HSE06 gives PdAu3Zn4 in P4/mmm an energy of formation of -0.37 eV per atom.